Calculations on Sr2CuO3 (strontium copper oxide) (#71) (+1% biaxial strain in the (010) plane) with r2SCAN+D4 yield a density of states within about 0.2 eV of the Fermi level of 0.118 states/eV per atom.
With WC, we obtain for B2 RuSi (-3.6% uniaxial strain along [111]) a density of states within about 0.2 eV of the Fermi level of 0.095 states/eV per atom.
Calculations on intermetallic Sr2PdAg (#160) with hybrid DFT (HSE06) yield a density of states within about 0.2 eV of the Fermi level of 0.528 states/eV per atom, a mean Fermi velocity of 5.587 10⁵ m/s, a shear modulus (Hill average) of 8.18 GPa, a Young's modulus (Hill average) of 21.91 GPa, an elastic constant C11 of 51.79 GPa and an elastic constant C12 of 34.94 GPa.
With DFT (LDA), we obtain for intermetallic Cu3Ni (#225) a density of states within about 0.2 eV of the Fermi level of 0.390 states/eV per atom and a mean Fermi velocity of 6.180 10⁵ m/s.
With DFT (PBEsol), we obtain for intermetallic Mo5Pt3 (#65) a density of states within about 0.2 eV of the Fermi level of 0.734 states/eV per atom, a shear modulus (Hill average) of 139.5 GPa, a Young's modulus (Hill average) of 361.7 GPa, a Poisson's ratio (Hill average) of 0.296, a longitudinal speed of sound in a polycrystal of 5.722 km/s and a transverse speed of sound in a polycrystal of 3.078 km/s.
With optPBE-vdW, we obtain for VTi2Si2Ge (#65) a density of states within about 0.2 eV of the Fermi level of 0.672 states/eV per atom.
Calculations on intermetallic TiWZn4 (#123) with rev-vdW-DF2 yield a density of states within about 0.2 eV of the Fermi level of 0.470 states/eV per atom.
Calculations on intermetallic TiCuCoAl (#216) (on the lattice of TiIrCoAl) with DFT (PBEsol) yield a density of states within about 0.2 eV of the Fermi level of 0.912 states/eV per atom, a mean Fermi velocity of 2.429 10⁵ m/s and a largest spin moment on one atom of 0.000 μB.
Calculations on Cu3AuAl4 (P4/mmm) (on the lattice of Rh3AuAl4) with HISS+SOC yield a density of states within about 0.2 eV of the Fermi level of 0.251 states/eV per atom.
Calculations on RbTcF6 (rubidium technetium fluoride) (#225) (+2% biaxial strain in the (110) plane) with DFT (PBEsol) (remark: doubtful: the average over energy may be far from the value at the Fermi level itself, and can even change the other way) yield a density of states within about 0.2 eV of the Fermi level of 2.073 states/eV per atom.
With HSE12s, we obtain for Zr3C2N (#164) a density of states within about 0.2 eV of the Fermi level of 0.142 states/eV per atom.
Calculations on intermetallic MgAuZn (#74) with DFT (r2SCAN) yield a density of states within about 0.2 eV of the Fermi level of 0.239 states/eV per atom, a Drude plasma energy (mean over directions) of 6.416 eV and a resistivity times mean free path, ρλ (mean over directions) of 13.24 10⁻¹⁶ Ω m².